DFT results

platinum telluride Pt2Te [P6_3/mmc], (0001) slab, film 13.0 angstroms in thickness | DFT (PBEsol) | specific surface energy 2.1 J/m^2